Calculated properties

* underdense amorphous InGaZnO4 of density 5.53 g/cm³, O atom (bonded to 1 Ga and 2 Zn at 1.83 to 1.88 Å), quenched sample no. 4, free of defects: LAK on r2SCAN geometries (remark: such values missed their lab check; a learned potential made the glass) oxygen-17 quadrupolar coupling C_Q 3.39 MHz